Computed values

Crystal, Symmetry, Theory, E_f [eV per atom]
Rb2Li3InS4, Pmc21, r2SCAN, -1.35
AcTe, Pm-3m, r²SCAN+rVV10, -1.67
NaAsSeS, Cc, r²SCAN+rVV10, -0.69
NdNiAl, Pnma, PBEsol, -0.50